| Formula | System | Method | Remark | Result |
|---|---|---|---|---|
| In2O3 (Ia-3) doped with tin to 9.5×10²⁰ cm⁻³ (3.12% of the indium sites) | periodic array of neutral dopants, site beside 6 O, at the undoped r2SCAN lattice, site symmetry -3, no spin-orbit coupling | DFT (r2SCAN) | the same calculation in HSE06 missed its lab check; another form is close in energy, and other methods may prefer it | calculated bandgap shift upon doping, measured between the host-like band edges -0.053 eV |
| amorphous Ga-Zn-O with Ga:Zn = 5:1 | O atom (neighbours Ga at 1.84 Å (which has 4 O), Ga at 1.89 Å (3 O), Ga at 1.91 Å (5 O); 3.19 Å from the defect) at an O vacancy (charge +1; the missing O was bonded to 1 Ga and 2 Zn; nearest metals Ga at 1.9 Å, Zn at 2.3 Å, Zn at 2.5 Å, Ga at 3.3 Å and Ga at 3.5 Å) | LAK on r²SCAN geometries | not checked against measurements; a learned potential made the glass; this form is never the stable one in HSE06 | ¹⁷O isotropic hfcc -61.8 MHz; smallest-magnitude principal value of the ¹⁷O hyperfine tensor -52.7 MHz; ¹⁷O hyperfine principal value (intermediate in magnitude) -53.0 MHz; largest-magnitude ¹⁷O A-tensor principal component -79.7 MHz |
| vacant O site near the boundary between non-crystalline HfO2 and non-crystalline In2O3 | 0.3 Å into the amorphous In2O3 from interface 2, total charge 0, reaction: the O vacancy + H2 → 2 H on its cations | r²SCAN+rVV10 + transition-state theory with a kT/h prefactor | one path at one site in one model; an end point may not be fully relaxed; not checked against measurements | log10(k_rev/s⁻¹) with zero-point energy correction at 125 °C 4.3; log10(k_rev/s⁻¹) with zero-point energy correction at 400 °C 8.0 |
| amorphous SiO2 with 4.1 OH per nm², carrying the product of O-H* + Ru(C6H6)(chd) → O-Ru(C6H6)(chd·H)* | reaction Ru(C6H6)(chd·H)* + H2 → RuH(C6H6)* + chd·H2, 1.45 nm² cell | r²SCAN+rVV10 | not checked against measurements; one patch of a glass that a learned potential made; the precursor's own reaction is doubtful; the reference surface relaxed to a lower form; the slab has a lower form | reaction energy from the separated reactants to the adsorbed products 0.42 eV; overall reaction energy, separated reactants to separated products 0.99 eV; desorption energy E_des of the gas-phase product 0.57 eV |